Simulation summary

silver tetracyanoaurate [P2/c, No. 13] by DFT (r2SCAN) -> effective electron mass at 24° to the a direction 1.3 m_0, electron effective mass me* along the b direction 1.5 m_0, effective electron mass at 15° to the [101] direction 2.4 m_0
TaNbO5 [Pnma, No. 62] by DFT (r2SCAN) -> electron effective mass me* along the b direction 0.49 m_0, conduction-band effective mass along c 1.6 m_0, me* along a 2.0 m_0
CaY2PdO6 [P21/c] by DFT (r2SCAN) -> electron effective mass me* along the b direction 1.7 m_0, effective electron mass at 2° to the a direction 3.4 m_0, effective electron mass at 2° to the ab-plane normal 18 m_0
Zn3CoAl8O16 [P-4m2, No. 115] by r2SCAN+U -> me* in the ab plane 0.42 m_0, conduction-band effective mass along c 0.43 m_0